plasma-free ALD of Ir metal on Ir(111) by successive pulses of Ir(CH₂CHCH₂)(CO)₃, O₃ and H₂, doses: 10 Pa for 2 s then 100 Pa for 10 s then 100 Pa for 10 s, with 5 s purges by a mean-field microkinetic model on rev-vdW-DF2 (worse than guessing on published processes) (remark: this model missed its lab check; the model has no sink for the precursor's carbon, so any that stays limits growth; unlimited, CVD-like growth from an endless supply of gas, with solid C favoured) → net growth per cycle of iridium at a deposition temperature of 100 °C 3.4 atoms/nm², net growth per cycle of iridium at a deposition temperature of 200 °C 38 atoms/nm², net growth per cycle of iridium at a deposition temperature of 300 °C 17 atoms/nm², net growth per cycle of iridium at a deposition temperature of 400 °C 1300 atoms/nm²